First-principles data

formula	symmetry	functional	real dielectric function ε$_1$(633 nm)	imaginary dielectric function ε$_2$(633 nm)
Sc4GeN2S	P-6m2	DFT-r2SCAN	1.3	9.2
PdPtAgAu	R3m	DFT-r2SCAN	-13	17
As2 Sb1 Zr5	#140	DFT-r2SCAN	-1.2	18
Cu1 P2 Zr6	#189	DFT-r2SCAN	1.8	23
Au3 Ru1 Sc4	#123	DFT-r2SCAN	-0.80	9.6
Al4 Au2 Ga1 La1	#129	DFT-r2SCAN	3.9	16
SrLa4Te5	C2/m	r²SCAN+rVV10	0.92	3.8
Au2 Bi1 Ge2	#139	DFT-r2SCAN	-17	38
Ni2ZnAl	Fm-3m	DFT-r2SCAN	-5.6	10
IrPd4Al5	P4/mmm	DFT-r2SCAN	-6.0	5.2
Sr3Pt2Au	Cmmm	DFT-r2SCAN	-1.4	19
In3 Rh4 Zn1	#123	DFT-r2SCAN	0.45	19
Ga1 N2 Pd1 Ti6	#225	DFT-r2SCAN	4.4	28
Ga1 Se1 Zr1	#139	DFT-r2SCAN	6.8	15
La1 S4 Sc2	#63	DFT-r2SCAN	4.3	0.74
As1 Ga1 V6	#200	DFT-r2SCAN	1.4	32